r²SCAN run on tetragonal Ba2SrFeO6 [No. 87] (remark: doubtful; without LO-TO splitting) finished: highest optical phonon frequency at Γ = 711 cm-1
GGA-PBEsol run on hexagonal Zr3Ti3SiAs2 [No. 189] (remark: without LO-TO splitting) finished: highest optical phonon frequency at Γ = 454 cm-1
PET-OMat-S (machine-learned potential) run on orthorhombic Mn2Co3Si [No. 65] (remark: without LO-TO splitting) finished: highest optical phonon frequency at Γ = 353 cm-1
GGA-PBEsol run on tetragonal Co5Ga4Ge [No. 123] (remark: without LO-TO splitting) finished: highest optical phonon frequency at Γ = 255 cm-1
PET-OMat-S (machine-learned potential) run on Ti4CrGe3 [I4/mcm] (remark: without LO-TO splitting) finished: highest optical phonon frequency at Γ = 339 cm-1
GGA-PBEsol run on tetragonal CuHg2BS4 [No. 82] (remark: without LO-TO splitting) finished: highest optical phonon frequency at Γ = 615 cm-1
PET-OMat-S (machine-learned potential) run on rhombohedral Pt3Ni4 [No. 166] (remark: without LO-TO splitting) finished: highest optical phonon frequency at Γ = 276 cm-1
GGA-PBEsol run on monoclinic BaSrPtO3 [No. 12] (remark: without LO-TO splitting) finished: highest optical phonon frequency at Γ = 621 cm-1
GGA-PBEsol run on triclinic RbSnTe2S [No. 2] (remark: without LO-TO splitting) finished: highest optical phonon frequency at Γ = 330 cm-1
MACE-MPA-0 (machine-learned potential) run on rhombohedral Mn3Fe2Co2 [No. 166] (remark: without LO-TO splitting) finished: highest optical phonon frequency at Γ = 197 cm-1
EAM (force field) run on tetragonal Ti2MoCu [No. 123] (remark: doubtful: it relaxed to a cell whose proportions differ from the given one's by over 8%; without LO-TO splitting) finished: highest optical phonon frequency at Γ = 250 cm-1
PET-MAD-S 1.6 (machine-learned potential) run on BaPd2SnSb [P4/nmm] (remark: without LO-TO splitting) finished: highest optical phonon frequency at Γ = 159 cm-1
GGA-PBEsol run on tetragonal RuNi2Ga3 [No. 123] (remark: without LO-TO splitting) finished: highest optical phonon frequency at Γ = 244 cm-1
PET-MAD-S 1.6 (machine-learned potential) run on tetragonal MoIr5Al4 [No. 123] (remark: without LO-TO splitting) finished: highest optical phonon frequency at Γ = 438 cm-1
PET-OMat-S (machine-learned potential) run on monoclinic Sc5S6 [No. 12] (remark: without LO-TO splitting) finished: highest optical phonon frequency at Γ = 331 cm-1
PET-OMat-S (machine-learned potential) run on tetragonal Pd5Zn2Al [No. 139] (remark: without LO-TO splitting) finished: highest optical phonon frequency at Γ = 226 cm-1
GGA-PBEsol run on Co3Pt [I4/mmm] (remark: without LO-TO splitting) finished: highest optical phonon frequency at Γ = 255 cm-1
GGA-PBEsol run on tetragonal FeCo2Pt5Ni2 [No. 123] (remark: without LO-TO splitting) finished: highest optical phonon frequency at Γ = 268 cm-1
GGA-PBEsol run on monoclinic Sr4BiBr5 [No. 12] (remark: without LO-TO splitting) finished: highest optical phonon frequency at Γ = 150 cm-1
GGA-PBEsol run on tetragonal Ag8P [No. 139] (remark: without LO-TO splitting) finished: highest optical phonon frequency at Γ = 161 cm-1
MACE-MPA-0 (machine-learned potential) run on RhIn2 [I4/mcm] (remark: without LO-TO splitting) finished: highest optical phonon frequency at Γ = 190 cm-1
GGA-PBEsol run on Sr3Cd2P4 [C2/m] (remark: without LO-TO splitting) finished: highest optical phonon frequency at Γ = 397 cm-1
PET-OMat-S (machine-learned potential) run on orthorhombic Ag2SnSTe2 [No. 36] (remark: without LO-TO splitting) finished: highest optical phonon frequency at Γ = 263 cm-1
GGA-PBEsol run on tetragonal PtCu2Al [No. 119] (remark: without LO-TO splitting) finished: highest optical phonon frequency at Γ = 290 cm-1